Calculated properties

formula & space group & system & method & remark & result \\
\hline
Sc5S6 & C2/m & - & r2SCAN meta-GGA & - & a 6.363 Å; lattice parameter b 11.00 Å; lattice parameter c 6.349 Å; density ρ 3.307 g/cm^3; average nearest-neighbor distance ⟨d_NN⟩ 2.582 Å; lattice parameter β (conventional cell) 109.5 ° \\
NaNpCO5(100) surface & Pmn2_1 & 7.3 Å thick & MACE-MPA-0 (machine-learned potential) & - & surface energy γ 0.79 J/m2 \\
ordered In0.375Al0.625P0.75As0.25 & Pm & - & r2SCAN meta-GGA & - & calculated widest DOS gap near the Fermi level E_F 1.685 eV; calculated energy gap between occupied and unoccupied states 1.685 eV \\
Ag3AsS4 & Pmn21 & - & HSE06 hybrid DFT & - & calculated bandgap energy 1.65 eV \\
Mg2Sc3Cu & P4/mmm & Ag_Mg, 1 out of 8 & r2SCAN+SOC & doubtful: it includes the strain energy of another functional's geometry & substitutional energy -0.29 eV \\
Sr5Ga2(001) surface & C2/c & 4.0 Å thick & HSE06 hybrid DFT & - & density of states within about 0.2 eV of the Fermi energy 1.282 states/eV per atom \\
MgCrF6 & P312 & F_i^{×}, 24-atom simulation cell & HSE06 hybrid DFT & doubtful & calculated widest DOS gap near the Fermi level E_F 2.969 eV \\
Pd5AuAl6 & P2/m & V_Al^{×} (next to 6 Al, 2 Au and 6 Pd), supercell size: 24 atoms, reference: pure elements & MACE-MPA-0 (machine-learned potential) & - & formation enthalpy 1.06 eV \\
LaCu7O12 & Im-3 & - & PBEsol+DMFT & - & largest screened d-shell local moment in the paramagnetic phase 0.155 μB; largest instantaneous d-electron local moment 0.984 μB \\
In3Se2 & Fdd2 & - & PET-MAD-S 1.6 (machine-learned potential) & - & E_f -0.40 eV per atom \\
cubic cadmium(II) telluride & - & Pd_Cd, 1 out of 16 & DFT (PBEsol) & doubtful & total spin magnetic moment of the cell 0.226 μB; maximum atom-resolved spin moment 0.060 μB \\
Ti5Se4 & I4/m & - & PBEsol+DMFT & - & largest screened d-shell local moment in the paramagnetic phase 0.224 μB; largest instantaneous d-electron local moment 1.650 μB \\